Crystal; System; Theory; Remark; E_seg (relative to bulk TiSi) [eV]; Change in n-type Schottky barrier height (doped − undoped) [eV]
Nb in place of Ti at the interface of TiSi(111) on Si(001); 1.12×10¹⁴ per cm²; r2SCAN meta-GGA; "an idealized interface; this method failed its lab check"; -0.09; -0.02